Simulation summary

Within rigid-ion Morse (force field), tetracalcium trialuminate (Ca4Al6O13) (I-43m, No. 217) ((001) biaxial strain, ε∥ = -3%, ε⊥ = 0) is found to have a total energy per atom referenced to zero strain of 18.60 meV per atom and an average of the two in-plane principal stresses (tension taken as positive) of -7.264 GPa.
A sheet of Sb (+1% biaxial strain in its plane) was studied in LDA, where its total energy per atom referenced to zero strain equals 1.720 meV per atom and its mean in-plane stress (σxx + σyy)/2 (negative in compression) equals 0.739 N/m.
Within MACE-MPA-0 (machine-learned potential), SrTiO3 (Amm2) (+2% biaxial strain in the (010) plane) is found to have a total energy per atom referenced to zero strain of 9.023 meV per atom and an average of the two in-plane principal stresses (tension taken as positive) of 5.548 GPa.
Within PBEsol, CdZnC4N4S4 (I-4, No. 82) ((001) in-plane biaxial strain of -2.4%) is found to have a total energy per atom referenced to zero strain of 1.293 meV per atom and an average of the two in-plane principal stresses (tension taken as positive) of -0.420 GPa.
Ge3Si (P3m1, No. 156) ((0001) in-plane biaxial strain of -1.5%) was studied in r2SCAN, where its total energy per atom referenced to zero strain equals 6.970 meV per atom and its average of the two in-plane principal stresses (tension taken as positive) equals -3.144 GPa.
Ga2TeS (Ima2) (-1.5% biaxial strain in the (001) plane) was studied in PBE, where its total energy per atom referenced to zero strain equals 1.588 meV per atom and its average of the two in-plane principal stresses (tension taken as positive) equals -0.626 GPa.
wurtzite zinc(II) selenide ((0001) in-plane biaxial strain of +1%) was studied in PBE, where its total energy per atom referenced to zero strain equals 1.358 meV per atom and its average of the two in-plane principal stresses (tension taken as positive) equals 1.152 GPa.
Ge5Si3 (Cm, No. 8) (uniaxial [100] strain of +4.5%) was studied in PBEsol (remark: doubtful), where its total energy per atom referenced to zero strain equals 19.60 meV per atom.
TiNbN2 (P4/mmm, No. 123) (+1% [110] uniaxial strain, lateral dimensions fixed) was studied in PET-MAD-S 1.6 (machine-learned potential), where its total energy per atom referenced to zero strain equals 1.657 meV per atom and its uniaxial tensile stress (negative in compression) equals 5.126 GPa.
Within PET-MAD-S 1.6 (machine-learned potential), C15 Laves phase BaPd2 (Fd-3m) (+2.4% biaxial strain in the (001) plane) is found to have a total energy per atom referenced to zero strain of 3.726 meV per atom and an average of the two in-plane principal stresses (tension taken as positive) of 1.392 GPa.
NiCoAl (F-43m, No. 216) ((001) biaxial strain, ε∥ = -2.25%, ε⊥ = 0) was studied in PET-OMat-S (machine-learned potential), where its total energy per atom referenced to zero strain equals 12.62 meV per atom and its average of the two in-plane principal stresses (tension taken as positive) equals -7.140 GPa.
In3Al2As5 (Cm, No. 8) ((001) in-plane biaxial strain of +1.5%) was studied in PBEsol, where its total energy per atom referenced to zero strain equals 3.634 meV per atom and its average of the two in-plane principal stresses (tension taken as positive) equals 1.485 GPa.
Within PET-OMAD-S (machine-learned potential), Sn5Sb (Cm) (+1.12% shear strain between [010] and [100]) is found to have a total energy per atom referenced to zero strain of 0.138 meV per atom and a stress in shear of 0.156 GPa.
β-bismuth monoiodide (uniaxial [100] strain of +1%) was studied in PBE+D3(BJ), where its total energy per atom referenced to zero strain equals 0.168 meV per atom and its uniaxial tensile stress (negative in compression) equals 0.131 GPa.
NiPt (R-3m, No. 166) (applied [0001]–[11-20] shear of +3%) was studied in MEAM (force field), where its total energy per atom referenced to zero strain equals 2.703 meV per atom and its stress in shear equals 2.188 GPa.
Hg4Zn4S7Se (P3m1, No. 156) (uniaxial [0001] strain of -4.5%) was studied in PW91 (remark: doubtful: it includes the strain energy of another functional's geometry), where its total energy per atom referenced to zero strain equals 12.64 meV per atom.
Within MACE-MPA-0 (machine-learned potential), PtNi3GeSi3 (Pm, No. 6) ((001) in-plane biaxial strain of +2.4%) is found to have a total energy per atom referenced to zero strain of 9.802 meV per atom and an average of the two in-plane principal stresses (tension taken as positive) of 4.734 GPa.
Na3AgO (Pm-3m, No. 221) ((001) in-plane biaxial strain of -1.6%) was studied in PBEsol, where its total energy per atom referenced to zero strain equals 2.437 meV per atom and its average of the two in-plane principal stresses (tension taken as positive) equals -1.134 GPa.
WMo3S8 (P-6m2, No. 187) (+1.5% [11-20] uniaxial strain, lateral dimensions fixed) was studied in PBE+D3(BJ), where its total energy per atom referenced to zero strain equals 2.528 meV per atom and its uniaxial tensile stress (negative in compression) equals 3.346 GPa.
Within PBE, a nanosheet of carbon (C) (ε_biax = +2.4% in plane) is found to have a total energy per atom referenced to zero strain of 35.63 meV per atom and a mean in-plane stress (σxx + σyy)/2 (negative in compression) of 8.840 N/m.
Within revPBE, YSc7N8 (P2/m, No. 10) ((001) in-plane biaxial strain of -4.5%) is found to have a total energy per atom referenced to zero strain of 72.55 meV per atom and an average of the two in-plane principal stresses (tension taken as positive) of -22.99 GPa.
Ru2Pt (C2/m, No. 12) (applied [001]–[010] shear of +2.25%) was studied in MACE-MPA-0 (machine-learned potential), where its total energy per atom referenced to zero strain equals 3.721 meV per atom and its stress in shear equals 3.684 GPa.
Within GFN1-xTB (tight binding), Bi2Te2Se (R-3m, No. 166) ((0001) in-plane biaxial strain of -2%) is found to have a total energy per atom referenced to zero strain of 3.633 meV per atom and an average of the two in-plane principal stresses (tension taken as positive) of -1.028 GPa.
Cd3SeTe2 (Imm2, No. 44) ((001) in-plane biaxial strain of +1.5%) was studied in PET-OMat-S+D3(BJ) (machine-learned potential), where its total energy per atom referenced to zero strain equals 1.650 meV per atom and its average of the two in-plane principal stresses (tension taken as positive) equals 0.540 GPa.